r2SCAN+rVV10 gives a bilayer of H-MoSTe (S-Mo-Te from the bottom) in AbA CbC stacking (sites lettered from the bottom, anions in capitals) (remark: rough, as the gap is nearly or fully closed) a vertical separation between the closest atomic planes of neighboring layers of 3.399 Å, an interlayer shear mode (SM) frequency for rigid layers of 12.1 cm-1 and a LB mode frequency (rigid-layer approximation) of 26.9 cm-1.
optB86b-vdW predicts that a bilayer of SnSSe (S-Sn-Se from the bottom) on SnSe2 in AbC AcB stacking (sites lettered from the bottom, anions in capitals, strained to a common lattice) (remark: not checked against measurements; sensitive to the choice of valence shells) has a vertical separation between the closest atomic planes of neighboring layers of 2.924 Å.
r2SCAN+rVV10 gives 2L WSSe (SeWS–SWSe, AbA BcB stacking) (at -4% biaxial strain, sites lettered from the bottom, anions in capitals) (remark: not checked against measurements) a vertical separation between the closest atomic planes of neighboring layers of 3.148 Å, an electrostatic potential jump from the vacuum below to the vacuum above of -52.3 mV, an interlayer shear mode (SM) frequency for rigid layers of 15.0 cm-1, a LB mode frequency (rigid-layer approximation) of 26.5 cm-1, an energy difference between the two topmost valence bands at K of 55 meV and an avg. ESP at upper-layer atoms minus avg. ESP at lower-layer atoms of -50.8 mV.
rev-vdW-DF2 gives a bilayer of GaSe-type GaInS2 (S-Ga-In-S from the bottom) on PtSe2 in AbC AccA stacking (sites lettered from the bottom, anions in capitals, strained to a common lattice) (remark: not checked against measurements; sensitive to the choice of valence shells) a vertical separation between the closest atomic planes of neighboring layers of 2.990 Å.
rev-vdW-DF2 predicts that a parallel bilayer of CdI2-type ZnBr2 on GaSe in AbbA BcA stacking (sites lettered from the bottom, anions in capitals, strained to a common lattice) (remark: not checked against measurements; sensitive to the choice of valence shells) has a vertical separation between the closest atomic planes of neighboring layers of 3.252 Å.
r2SCAN+rVV10 gives a bilayer of ZrSSe (S-Zr-Se from the bottom) in AbC BaC stacking (sites lettered from the bottom, anions in capitals) a vertical separation between the closest atomic planes of neighboring layers of 3.118 Å, an interlayer shear mode (SM) frequency for rigid layers of 14.9 cm-1 and a LB mode frequency (rigid-layer approximation) of 34.4 cm-1.
DFT (LDA) gives a bilayer of PtSSe (S-Pt-Se from the bottom) on PtSSe (Se-Pt-S from the bottom) in AcB CbA stacking (sites lettered from the bottom, anions in capitals) (remark: not checked against measurements) a vertical separation between the closest atomic planes of neighboring layers of 2.852 Å, an interlayer shear mode (SM) frequency for rigid layers of 10.9 cm-1 and a LB mode frequency (rigid-layer approximation) of 30.3 cm-1.
optB86b-vdW predicts that a heterobilayer of PtSSe over SnS2, stacked AbC AcB, with atomic planes S, Pt, Se from the bottom up in the upper layer (sites lettered from the bottom, anions in capitals, strained to a common lattice) (remark: not checked against measurements; sensitive to the choice of valence shells) has a vertical separation between the closest atomic planes of neighboring layers of 2.912 Å.
DFT (LDA) predicts that an antiparallel bilayer of Bi2SeTe2 in AbCaB CbAcB stacking (sites lettered from the bottom, anions in capitals) (remark: not checked against measurements) has a vertical separation between the closest atomic planes of neighboring layers of 2.812 Å, an electrostatic potential jump from the vacuum below to the vacuum above of 61.0 mV, an interlayer shear mode (SM) frequency for rigid layers of 13.0 cm-1, a LB mode frequency (rigid-layer approximation) of 21.8 cm-1 and an avg. ESP at upper-layer atoms minus avg. ESP at lower-layer atoms of 59.6 mV.
DFT (LDA) gives SnSSe (Se-Sn-S upward) stacked on GaSe in the AbbA BcA configuration (sites lettered from the bottom, anions in capitals, strained to a common lattice) (remark: not checked against measurements) a vertical separation between the closest atomic planes of neighboring layers of 3.030 Å, an electrostatic potential jump from the vacuum below to the vacuum above of -391.8 mV, an interlayer shear mode (SM) frequency for rigid layers of 15.4 cm-1 and a LB mode frequency (rigid-layer approximation) of 28.6 cm-1.
optB86b-vdW gives a bilayer of H-MoSTe (Te-Mo-S from the bottom) on MoSe2 in AbA BcB stacking (sites lettered from the bottom, anions in capitals, strained to a common lattice) (remark: not checked against measurements; sensitive to the choice of valence shells) a vertical separation between the closest atomic planes of neighboring layers of 3.401 Å.
r2SCAN+rVV10 gives a bilayer of SnSSe (S-Sn-Se from the bottom) on PtSe2 in AbC AcB stacking (sites lettered from the bottom, anions in capitals, strained to a common lattice) (remark: not checked against measurements) a vertical separation between the closest atomic planes of neighboring layers of 3.061 Å, an electrostatic potential jump from the vacuum below to the vacuum above of 428.6 mV, an interlayer shear mode (SM) frequency for rigid layers of 14.7 cm-1, a LB mode frequency (rigid-layer approximation) of 25.0 cm-1 and an electron transfer from the bottom layer to the top layer of -2.99 ×10¹² cm⁻².